DFT results

Compound, Symmetry, Method, Result, experiment
gold (Au), -, DFT-r2SCAN, shear modulus 18 GPa; tensile modulus 52 GPa, "shear modulus = 28.5 GPa (polycrystal, hard drawn), Young's modulus = 82.7 GPa (fcc)"
Fe5Co4, I4/mmm, DFT-r2SCAN, width of the photon-energy range with indefinite permittivity 0.00 eV; C* value in CIELAB colour space 1; L* 76; redness (a*) 1; b* 1; smallest eigenvalue of the plasma frequency tensor 6.40 eV, -
(C2H10N2)Br2, C2/m, BSE on r²SCAN, N K-edge XLD 7.85 Mb; Bethe-Salpeter exciton binding energy Eb of the first N 1s absorption peak 1.4 eV, -
V6CuO15, "P1, No. 1", r²SCAN+U, shear modulus 45 GPa; tensile modulus 115 GPa, -